Crystal, Case, Theory, Remark, Result
the gas-phase dissociative electron attachment e⁻ + ZrClBr3 → ZrClBr2 + Br⁻, -, r2SCAN-D4//ωB97X-D3(BJ), not checked against measurements, 0 K thermochemical threshold energy 0.96 eV
amorphous Si3N4 with 4.3 NH2 and 4.3 NH per nm², "etch step (*N)3Si(NH2) + HF(g) + HF(g) → (*N)2SiF(NH2) + *NH + HF(g) (HF breaking the Si-N back bond, with a second HF as the proton's relay), at a site where one Si atom starts bonded to N at 1.73, N at 1.73, N at 1.79, N at 1.79 Å, 1.16 nm² cell", transition-state theory on r2SCAN+rVV10, "this method missed its lab check on barriers; a higher saddle may lie on the way; its edge-sharing tetrahedra may be unusually reactive; one patch of a glass that a learned potential made; one site of one small amorphous model; the saddle may be that of another motion; the surface is metastable, as it has a lower form", log10 of the rate constant (s⁻¹) from the adsorbed state at 25 °C 0.3; log10 of the rate constant (s⁻¹) from the adsorbed state at 250 °C 5.5; log10 of the rate constant (s⁻¹) from the adsorbed state at 600 °C 8.3